Computed values

crystal  space group  case  method  remark  work function φ [eV]
HfZrS₂Te₂  -  P replacing S (next to 2 Hf and 1 Zr) in a sheet, 1 in 12  optB88-vdW  doubtful: the k-mesh, or the interpolation on it, may be too coarse  5.23
AuCuSn₈(010) surface  C222  18.3 Å film  GGA-PBE  -  3.99